DFT (PBEsol) run on titanium disilicide (TiSi2) (space group Fddd), Zn randomly substituted for Si, 2.9 per 100 lattice sites, or 4% of the Si sites finished: shortest distance from Zn to the nearest Zn = 2.57 Å, shortest distance from Zn to the nearest Ti = 2.59 Å, shortest distance from Zn to the nearest Si = 2.52 Å, shortest distance from Ti to the nearest Ti = 3.06 Å, shortest distance from Ti to the nearest Si = 2.48 Å, shortest distance from Si to the nearest Si = 2.48 Å